Compound, Space group, Case, Functional, Remark, Heat of formation [eV/atom]
lithium tantalum vanadium oxide (Li2TaVO6), No. 146, -, r2SCAN, doubtful: it includes the strain energy of another functional's geometry, -2.7
SnGeSb4Se8, No. 10, -, r2SCAN, -, -0.1
Sc-Pt-In compound ScPt2In3, No. 160, -, WC, -, -0.6
indium copper oxide (InCuO), No. 67, -, PBE, -, -0.5
ZrNbW2N4, Pmm2, -, PBE, doubtful: it includes the strain energy of another functional's geometry, -0.8
ZrNbGe2S8, No. 71, -, MACE-MPA-0 (machine-learned potential), -, -0.6
ordered In0.5Ga0.5S, No. 160, -, vdW-DF-cx, -, -0.7
Pt-Au compound PtAu, No. 166, -, r2SCAN, -, 0.0
Zn3Se2S, No. 36, -, r2SCAN, -, -0.9
SrBiNO2, No. 140, -, MACE-MPA-0 (machine-learned potential), -, -1.1
ZrWC, P42/mcm, -, LDA, doubtful: it includes the strain energy of another functional's geometry, 0.0
barium titanium lead oxide (Ba2TiPbO6), No. 225, -, PBEsol, -, -2.5
niobium tungsten molybdenum sulfide (NbW2MoS8), No. 25, -, SCAN, doubtful: it includes the strain energy of another functional's geometry, -0.9
hafnium zirconium niobium nitride (HfZrNbN3), No. 44, -, SevenNet-0 (machine-learned potential), -, -1.5
ScNO4, No. 141, -, WC, doubtful: it includes the strain energy of another functional's geometry, -1.4
lithium aluminum antimonide (Li3Al2Sb2), No. 12, -, SevenNet-0 (machine-learned potential), doubtful: it relaxed to a cell whose proportions differ from the given one's by over 8%, -0.2
YSc2In2N5, I4mm, -, PBEsol, -, -1.1
Si3GeN4SeO, P1, -, PBE, -, -1.0
LuB6, Pm-3m, -, BLYP, -, -0.3
BiSbBr, No. 8, -, LDA, -, -0.4
ordered Ba0.5Sr0.5O, No. 74, P-1-ordered, LDA, -, -2.9
hafnium titanium sulfide (Hf2TiS6), No. 164, -, PET-OMAD-S (machine-learned potential), doubtful: it includes the strain energy of another functional's geometry, -1.5
P2O3, -, sheet, PBEsol, -, -1.6
ordered GaSe0.75S0.25, No. 156, -, r2SCAN+D4, -, -0.7